Computed values

Q: What does HSE06 give for BeHgMnSe3 (space group Imm2) (remark: not the ground state)?
A: The ΔE_f is -0.7 eV per atom.